Computed values

With RPBE//rev-vdW-DF2, we obtain for HBr* → Br* + H* on Al-terminated Al₃Ti(110) with 8.6 Br/nm² preadsorbed (1.4 nm² cell) (remark: the layer has a lower arrangement that the search missed; the surface itself rearranges; counts from the reactant's rearranged layer; may include a further rebuilding of the surface) a transition-state energy relative to the gas-phase reactant of 1.56 eV and an ETS(covered) − ETS(clean), both relative to the gas phase of 1.41 eV.
Calculations on cleavage of TaBr₅* into TaBr₄* + Br* on an Al₃Ta(110) slab terminated by Al and pre-covered by 3.6 CH₃CH(CH₂)CH₃ per nm² (1.4 nm² cell) with RPBE//rev-vdW-DF2 (remark: the layer rearranges into a higher form than its reference, and a lower one may exist; any barrier to entering the layer is left out) yield a transition-state energy relative to the gas-phase reactant of 1.85 eV.
Calculations on H elimination from AlH₃(N(CH₃)₃)* on Ru(0001) precovered by 9.8 O/nm², yielding AlH₂(N(CH₃)₃)* + H* (1.02 nm² cell) with rev-vdW-DF2 (remark: this method missed its lab check on clean surfaces' barriers; the layer rearranges into a higher form than its reference, and a lower one may exist; any barrier to entering the layer is left out) yield a transition-state energy relative to the gas-phase reactant of -3.07 eV.
Calculations on the reaction Rh(MeCp)(chd)* → Rh(cyclo[CH2CHCHCHCHCH])(MeCp)* + H* on Rh(100) (chd: 1,3-cyclohexadiene) with RPBE//rev-vdW-DF2 (remark: a lower path, on which other bonds change too, may exist) yield a transition-state energy relative to the gas-phase reactant of 1.13 eV.
With RPBE//rev-vdW-DF2, we obtain for the reaction Ti(CH3)Cl3* → TiCl3* + CH3* on Si-terminated C54-TiSi2(111) precovered with 8.8 CH3 per nm² (1.36 nm² cell) (remark: the surface itself rearranges; the layer rearranges into a higher form than its reference, and a lower one may exist; may include a further rebuilding of the surface; only an estimate, as no saddle converged) a transition-state energy relative to the gas-phase reactant of 3.62 eV.
Calculations on the reaction MoCp(CO)2(NO)* → MoCp(CO)2* + NO* on Mo(321) precovered with 10.8 H per nm² (1.67 nm² cell) with r2SCAN+rVV10//rev-vdW-DF2 (remark: the same calculation in rev-vdW-DF2 missed its lab check on clean surfaces' barriers; a lower path, on which other bonds change too, may exist) yield a transition-state energy relative to the gas-phase reactant of -4.43 eV.
With optB88-vdW//rev-vdW-DF2, we obtain for the TaSi₂(101̄2) surface reaction TaI₅* → TaI₄* + I* (Si-terminated slab, 11.8 at./nm² of preadsorbed Si) (1.53 nm² cell) (remark: the same calculation in rev-vdW-DF2 missed its lab check on clean surfaces' barriers; the saddle has no imaginary mode on a rigid slab) a transition-state energy relative to the gas-phase reactant of -2.04 eV.
With rev-vdW-DF2, we obtain for CH₃CH₂OH* decomposition to CH₃CH₂O* + H* over Ir(111) in the presence of coadsorbed ethylcyclopentadienyl (EtCp) at 1.9 nm⁻² (1.61 nm² cell) (remark: this method missed its lab check on clean surfaces' barriers; any barrier to entering the layer is left out) a transition-state energy relative to the gas-phase reactant of 0.02 eV.